Computed values

At the r²SCAN level, a Cr<sub>In</sub> center in InAlP<sub>2</sub> (P-4m2) shows a Cr site-projected magnetic moment inside the PAW augmentation sphere, defect charge -1 of 3.20 Bohr magnetons and a Cr site-projected magnetic moment inside the PAW augmentation sphere, defect charge -2 of 3.48 Bohr magnetons.